DFT results

Formula	Symmetry	Case	Method	Remark	Result
NiGaAlO4	#74	neutral V_O (next to 1 Al, 1 Ga and 2 Ni), simulation box of 28 atoms	r²SCAN	not the ground state	mean outward shift of the defect site's first shell of neighbours -0.099 Å; largest shift of a host atom 0.281 Å
Ti3Mn3SiAs2	#189	Sb_As, substitution level 1/6	PBEsol+DMFT	-	largest lasting moment of a d shell in the paramagnet 1.723 μB; largest instantaneous moment of a d shell 2.562 μB
W3RhB3	#63	neutral V_W (4-fold site), pure-element reservoirs, 42-atom supercell	r²SCAN	-	formation energy 2.06 eV
NaMnBi	P4/nmm	neutral H interstitial, 24-atom cell, from the pure elements	mBEEF	doubtful: it includes the strain energy of another functional's geometry	formation energy 0.94 eV
ZrPdAs	P31m	Nb substituting for Zr, 1 in 9	r2SCAN-L	-	density of states within about 0.4 eV of the Fermi level 0.613 states/eV per atom
ordered PbSn2S1.5Se1.5(10-10) surface	#164	slab thickness = 3.6 Å	BEEF-vdW	-	calculated smallest direct gap 0.705 eV
ScAgCr2O8	I-4m2	neutral O vacancy (2-fold site), 36-atom cell	HSE06	doubtful	calculated widest gap near the Fermi level 1.990 eV
PtTe2	P63mc	-	r2SCAN+D3(BJ)	-	density of states within about 0.2 eV of the Fermi level 0.311 states/eV per atom
La2PoTe	#123	-	PBEsol	-	volume 33.8 Å³/atom
Mg2VNi9	#123	Ti_V, substitution level 1/4	GAM	doubtful: it includes the strain energy of another functional's geometry	substitution energy -0.30 eV
CaMgAl	#12	neutral V_Al, pure-element reservoirs, 36-atom supercell	vdW-DF-C09	-	formation energy 1.26 eV
H6NC2OCl	#11	Si_N, substitution level 1/4	HSE06+D3(BJ)	-	calculated gap between filled and empty levels 2.505 eV; net spin moment of the cell 1 μB; largest spin moment on one atom 0.239 μB
RhPt2Ga2	P-3m1	(10-11) surface, 8.8 Å film	HSE06	-	work function 5.06 eV
Co3Cu4	#166	-	rMS-RPBEl	doubtful: it includes the strain energy of another functional's geometry	formation energy 0.08 eV/atom
TiTaC2	P-3m1	(10-10) surface, 3.6 Å film	r²SCAN	-	work function 3.63 eV
ordered Sn0.5Ge2.5C	#8	B_C (next to 4 Ge), substitution level 1/8	r²SCAN	-	density of states within about 0.4 eV of the Fermi level 0.076 states/eV per atom
ordered BTe0.25Se0.75S	#1	-	PET-MAD-S 1.6+D3(BJ) (machine-learned potential)	-	volume 24.5 Å³/atom
Ti6PdSb	#200	-	HSE06	-	calculated band gap 0.00 eV
Nb6Mo(100) surface	#12	slab thickness = 10.2 Å	r²SCAN	-	mean distance to the nearest neighbour 2.746 Å; distance between the film's outermost nuclei 8.908 Å; shortest distance between two atoms 2.602 Å
Fr2LiYAt6	#225	S_At, substitution level 1/24	mBEEF	doubtful: it includes the strain energy of another functional's geometry	substitution energy 1.68 eV
CaRhZn2	Cmcm	-	OFR2	doubtful: it includes the strain energy of another functional's geometry	formation energy -0.39 eV/atom
ZrSn3Te7S	Pm	-	rev-vdW-DF2	doubtful: the cell and its end members may not have kept one structure	energy of mixing from ZrSn3S8 and ZrSn3Te8 in the P2/m structure 7.109 meV/atom
FeAsO4	P-1	Co substituting for Fe, 1 in 10	optB88-vdW+U	-	net spin moment of the cell 1 μB; largest spin moment on one atom 4.238 μB
Ba4Cu4Co2O4SeS3	#38	-	PET-OMat-S (machine-learned potential)	doubtful: it relaxed to a cell whose proportions differ from the given one's by over 8%	bulk modulus 74 GPa
Cu2HfSe3	#12	-	MACE-MPA-0 (machine-learned potential)	-	volume 21.6 Å³/atom
CdGa2HfO6	P-3m1	(10-10) surface, 8.9 Å film	HSE06	-	calculated smallest direct gap 2.881 eV
YNbAsO(100) surface	#129	slab thickness = 7.9 Å	r²SCAN	-	surface energy 1.60 J/m2
Ni2In3	#164	-	r2SCAN+rVV10	-	density of states within about 0.4 eV of the Fermi level 0.319 states/eV per atom
ordered K2.5Li0.5Sb	#166	Mg_Li, substitution level 1/4	r²SCAN	doubtful	substitution energy 1.14 eV
ordered In0.25Ga0.75P0.5As0.5	#25	neutral V_P (next to 2 Ga and 2 In), simulation box of 32 atoms	DD-r2SCANH	-	calculated widest gap near the Fermi level 0.524 eV; calculated gap between filled and empty levels 0.000 eV
chalcopyrite CuBSe2	-	Pt_Cu, substitution level 1/10	mBEEF	-	net spin moment of the cell 0.927 μB; largest spin moment on one atom 0.366 μB
La3Se4	#220	Zr_La, substitution level 1/12	r²SCAN	-	density of states within about 0.4 eV of the Fermi level 0.542 states/eV per atom